At the r2SCAN level, a (10-10)-oriented surface of In2 Ni1 Y6 in P-62m (terminated by Y over In) shows a directionally averaged tensile surface stress of 0.3 N/m.
According to r2SCAN, the (110) surface of Ba2LuIrO6 in Fm-3m (ending in 2 O over Ba2LuIrO2) has a directionally averaged tensile surface stress of 0.2 N/m.